clean Ge(001)-2x1, reaction GeH3SiH3(g) → GeH3* + SiH3* (dissociative adsorption; the two halves go to facing atoms of two dimer rows) at whichever two nearby dimer atoms give the lowest path (bare Ge and bare Ge), surface cell area 2.56 nm²; r2SCAN+rVV10; change in activation energy on including ZPE, with the adsorbed state as the initial state 0.00 eV; zero-point energy correction to the transition-state energy relative to the separated reactants 0.01 eV; zero-point vibrational energy (ZPVE) correction to the adsorption energy of the reactant before it reacts 0.01 eV; zero-point energy correction to the reaction energy from the separated reactants to the product 0.03 eV
bare Si(100)-p(2×2) with asymmetric dimers, reaction AlMe2* → AlMe* + Me* (further dissociation; following AlMe3 → AlMe2* + Me*; the grafted Al is bonded to two Si of the surface), 1.18 nm² surface cell; r2SCAN+rVV10; ZPE correction to E_a -0.02 eV; zero-point correction to the reaction energy 0.05 eV
hydroxylated monoclinic HfO2(-111), with 2.3 terminal OH and 2.3 bridging OH per nm², reaction O-Ta(NtBu)(NEt2)2* + H2O → O-Ta(NtBu)(NEt2)(OH)* + HNEt2 (co-reactant's ligand exchange; following O-H* + Ta(NtBu)(NEt2)3 → O-Ta(NtBu)(NEt2)2* + HNEt2; the grafted Ta is bonded to two O of the surface), 1.31 nm² cell; r2SCAN+rVV10; change in activation energy on including ZPE, with the adsorbed state as the initial state -0.11 eV; zero-point energy correction to the transition-state energy relative to the separated reactants 0.01 eV; zero-point vibrational energy (ZPVE) correction to the adsorption energy of the reactant before it reacts 0.13 eV; zero-point vibrational contribution to the energy of reaction, from isolated reactants to isolated products 0.12 eV
otherwise H-terminated Si(110), reaction C2H2(g) → C2H2* (addition to dangling bonds; one C atom bonds to each site) at two top atoms that face each other across a trough (bare Ge and bare Ge), surface cell area 1.25 nm²; r2SCAN+rVV10; change in activation energy on including ZPE, with the adsorbed state as the initial state -0.02 eV; zero-point energy correction to the transition-state energy relative to the separated reactants -0.01 eV; zero-point vibrational energy (ZPVE) correction to the adsorption energy of the reactant before it reacts 0.01 eV; zero-point energy correction to the reaction energy from the separated reactants to the product 0.13 eV
clean GaP(110) surface, etch step *GaF2 + F2(g) → *GaF2-F + F (on 1 P), where F is shared with Ga (F2 splitting its F-F bond; once the site has reacted with 2 F2), 1.25 nm² supercell; r2SCAN+rVV10 (remark: the molecule first splits at other atoms; the saddle covers only a later part of the step); zero-point correction to the activation barrier (from the start of the path) -0.01 eV; ZPE correction to the transition-state energy relative to the separated reactants 0.04 eV
fluorinated α-Al2O3(0001), with 10.2 F per nm², ligand transfer F* + GeCl4 → Cl* + GeFCl3, which hands Cl to a top Al atom (originally bonded to 2 O and 2 F), 1.37 nm² cell; r2SCAN+rVV10 (remark: the starting site has a lower form); ZPE(TS) − ZPE(adsorbed state) 0.00 eV; zero-point energy correction to the transition-state energy, relative to the separated reactants 0.01 eV; ΔZPE_ads (before reaction) 0.01 eV; difference in zero-point vibrational energy between the separated products and the separated reactants 0.00 eV
amorphous SiO2 with 4.1 OH per nm², reaction O-H* + O-SiHMe(OEt)* → (O)2SiHMe* + EtOH (later ligand exchange; following O-H* + SiHMe(OEt)2 → O-SiHMe(OEt)* + EtOH; the grafted Si is bonded to one O of the surface), 1.45 nm² cell; r2SCAN+rVV10 (remark: one patch of a glass that a learned potential made; the reference surface relaxed to a lower form); ZPE correction to E_a -0.07 eV; ZPE correction to the reaction energy, to the separated products 0.00 eV
a-Si3N4 with coverages of 4.3 nm⁻² for F and 4.3 nm⁻² for NH, etch step (*N)SiF3 + HF(g) + HF(g) → *NH + HF(g) + SiF4(g) (HF breaking the last Si-N back bond, with a second HF as the proton's relay; once the site has reacted with 2 HF), at the Si atom initially coordinated to three F at 1.57, 1.57 and 1.58 Å and one N at 1.68 Å, breaking the 1.68 Å bond, 1.16 nm² supercell; r2SCAN+rVV10 (remark: a proton is already shared or passed in the adsorbed state; one patch of a glass that a learned potential made; one site of one small amorphous model; the reference surface relaxed to a lower form; the surface is metastable, as it has a lower form); ΔE_ZPE, adsorbed reactant to TS -0.08 eV; ΔZPE for co-adsorption of both molecules prior to reaction 0.17 eV
bare rutile-phase TiO2(110) slab, ligand transfer O* + COCl2 → O-COCl* + Cl*, which hands Cl to a top Ti atom (originally bonded to 5 O), surface unit cell of 1.15 nm²; r2SCAN+rVV10 (remark: sensitive to the slab's thickness); ZPE(TS) − ZPE(adsorbed state) -0.03 eV; zero-point energy correction to the transition-state energy, relative to the separated reactants 0.01 eV; ΔZPE_ads (before reaction) 0.04 eV; zero-point energy correction to the reaction energy, from separated reactants to product 0.07 eV